Compound  Theory  Reacting Sc-Cl bond length in reactant 1 [Å]  Mayer bond order of the first reactant's reacting scandium–chlorine bond  q(Sc) (Hirshfeld, reactant 1) [e]  H–O bond length (reacting bond, second reactant) [Å]  BO_Mayer(H–O) of the reacting bond in reactant 2
gas-phase conversion of Sc(OH)2Cl to Sc(OH)3 via protonolysis by H2O with release of HCl  ωB97X-D3(BJ)  2.33  0.95  0.81  0.96  1.00